Simulation summary

Calculations on atomic H adsorbed on Al/Rh-terminated RhAl(110) precovered with 3.0 AlCl per nm² (1.01 nm² cell) with rev-vdW-DF2 (remark: the search may have missed a lower arrangement of the layer) yield a minimum bond length from adsorbed-species hydrogen to surface rhodium of 1.83 Å.